First-principles data

We ran PET-OMat-S (machine-learned potential) on La$_{2}$AgCu (space group P4/mmm, no. 123) and found that its lowest q = 0 optical phonon frequency ν$_{opt}$ (minus sign if imaginary) is 53.24 cm⁻¹. When ordered AlP$_{0.75}$Sb$_{0.25}$ (space group Amm2, no. 38) (-3.6% uniaxial strain along [100], other dimensions held) is calculated with r²SCAN, the average nearest-neighbor distance is 2.382 Å, the shortest bond length from P to its first coordination sphere is 2.343 Å and the longest center-to-vertex distance in the P coordination polyhedron is 2.433 Å. When pseudobrookite-type dialuminium titanium pentaoxide (+0.75% biaxial strain in the (100) plane) is calculated with rigid-ion Morse (force field) (remark: doubtful: it relaxed to a cell whose proportions differ from the given one's by over 8%), the V/N is 10.3 Å³ per atom. We ran GGA-PBEsol on ZrTiCuIn (space group P4mm, no. 99) (remark: doubtful) and found that its ⟨v$_{F}$⟩ is 2.544 10⁵ m/s. When SnGeSiO$_{6}$ (space group P312, no. 149) is calculated with revPBE0, the calculated energy band gap is 4.93 eV. We ran GGA-PBEsol on VNiAs (space group P-62m, no. 189) and found that its calculated energy band gap is 0.00 eV. When Ca$_{3}$ZnO$_{4}$ (space group Cmmm, no. 65) is calculated with GGA-PBEsol, the average electronic part of the relative permittivity is 4.262 and the long-wavelength refractive index n$_{∞}$ averaged over polarisation directions is 2.064. We ran WC on YNaK2I6 (space group No. 146) (remark: doubtful) and found that its m$_{e}$* is 2.16 m_e.